α-cristobalite SiO2(101) with 4.9 single silanols per nm², reaction Ga-O-H* + Zr(NMe2)4 → Ga-O-Zr(NMe2)3* + HNMe2 (next cycle's ligand exchange; following O-H* + GaMe3 → O-GaMe2* + CH4 and then O-GaMe2* + H2O → O-GaMe(OH)* + CH4 and then O-GaMe(OH)* + H2O → O-Ga(OH)2* + CH4; the grafted Ga is bonded to one O and one OH of the surface), 1.63 nm² cell by HSE06-D3(BJ)//r2SCAN+rVV10 (remark: the starting surface has a lower form) → theoretical gap of the thin slab with its surface states (before the step) 7.13 eV, highest occupied level of the slab (before the step, relative to vacuum) -8.66 eV, lowest unoccupied level of the slab (before the step, relative to vacuum) -1.53 eV